Calculated properties

| Compound | Space group | Case | Method | Result |
|---|---|---|---|---|
| Ga$_{4}$Al$_{2}$O$_{9}$ | P$\bar{3}$c1, no. 165 | - | r2SCAN+rVV10 | mass per unit volume 5.74 g cm⁻³; decomposition energy (negative if stable) 12 meV/atom; crystal binding energy relative to isolated atoms 5.56 eV atom⁻¹ |
| AcCu3 | P63/mmc | - | r2SCAN | modulus of elasticity in shear 21 GPa; elastic modulus (E) 56 GPa |
| BaCa(O$_{2}$)$_{2}$ | C2/m, no. 12 | - | r2SCAN+rVV10 | mass per unit volume 4.54 g cm⁻³; decomposition energy (negative if stable) 88 meV/atom; crystal binding energy relative to isolated atoms 4.75 eV atom⁻¹ |
| Ta$_{5}$Se$_{2}$ | I4/mmm, no. 139 | - | r2SCAN+rVV10 | mass per unit volume 13.42 g cm⁻³; decomposition energy (negative if stable) 0 meV/atom; crystal binding energy relative to isolated atoms 7.19 eV atom⁻¹; Fermi-level density of states 0.59 per eV per atom |
| HfTiC$_{2}$ | R$\bar{3}$m, no. 166 | compare: mixture | RPBE | RPBE equilibrium volume 11.61 Å³/atom; energy of formation E$_{f}$ at the RPBE level -0.782 eV atom⁻¹ |
| Ti$_{2}$Ta$_{3}$W | P$\bar{1}$, no. 2 | - | r2SCAN | incompressibility 182 GPa |
| La$_{2}$PdO$_{4}$ | Cmce, no. 64 | - | the study of doping limits (r2SCAN, against HSE06's band edges) | E$_{C}$ − E$_{F}$ at the n-type doping limit -0.45 eV |
| TiNb$_{5}$C$_{4}$ (100) surface | C2/m, no. 12 | - | learned potential, on a structure that it relaxed and DFT didn't | CO adsorption energy from a machine learning potential (structure relaxed with that potential, not DFT) -4.12 eV |